{"formula": "monoclinic Hf2Se6Zr", "sg": "C2/m", "case": "two-dimensional crystal, 2-layer stack", "xc": "PBE+D3(BJ)", "cleavage energy [J m⁻²]": 0.46}
{"formula": "C", "sg": "R-3m", "case": "sheet, 3 layers", "xc": "LDA", "cleavage energy [J m⁻²]": 0.15}
{"formula": "1T-HfS2", "sg": "P-3m1", "case": "sheet, 4 layers", "xc": "rev-vdW-DF2", "cleavage energy [J m⁻²]": 0.37}
{"formula": "AlOF", "sg": "Pmmn", "case": "sheet, 3 layers", "xc": "PBE+D3(BJ)", "cleavage energy [J m⁻²]": 0.29}
{"formula": "monoclinic Cl4MgZn", "sg": "P2/m", "case": "two-dimensional crystal, 1L nanosheet", "xc": "PBE+D3(BJ)", "cleavage energy [J m⁻²]": 0.20}
{"formula": "ZrAsBr", "sg": "P3m1", "case": "sheet, 3 layers", "xc": "PBE+D3(BJ)", "cleavage energy [J m⁻²]": 0.47}
{"formula": "rhombohedral CdPbTe2", "sg": "R3m", "case": "two-dimensional crystal, 2-layer stack", "xc": "r2SCAN+D3(BJ)", "cleavage energy [J m⁻²]": 0.27}
{"formula": "TiSnS4", "sg": "P2/m", "case": "sheet, 3 layers", "xc": "vdW-DF", "cleavage energy [J m⁻²]": 0.33}
{"formula": "trigonal PtS2 (platinum(IV) sulfide)", "sg": "P-3m1", "case": "two-dimensional crystal, 4-layer stack", "xc": "PBE+D3(BJ)", "cleavage energy [J m⁻²]": 0.61}
{"formula": "β-indium monoselenide", "case": "two-dimensional crystal, 1L nanosheet", "xc": "r2SCAN+D3(BJ)", "cleavage energy [J m⁻²]": 0.25}
{"formula": "monoclinic BiGeSbTe4", "sg": "Cm", "case": "two-dimensional crystal, 2-layer stack", "xc": "rev-vdW-DF2", "cleavage energy [J m⁻²]": 0.41}
{"formula": "monoclinic As2Se3 (arsenic selenide)", "sg": "C2/m", "case": "two-dimensional crystal, 1L nanosheet", "xc": "PET-OMAD-S+D3(BJ) (machine-learned potential)", "cleavage energy [J m⁻²]": 0.81}